{"formula": "Mn_Ni substitution at the CSL Σ7 (321)[1̄11] symmetric tilt boundary in NiAl (CsCl structure)", "case": "optimal segregation site, A = 0.92 nm² per solute atom", "xc": "DFT (r2SCAN)", "d_min(Mn-Al) at the Mn solute [Å]": 2.49, "d_min(Mn-Ni) at the Mn solute [Å]": 2.58, "Bader charge of the manganese solute [e]": -0.15, "Hirshfeld magnetic moment of the Mn solute [μ_B]": 3.49, "volume of the Voronoi polyhedron around the Mn solute [Å3]": 14.2}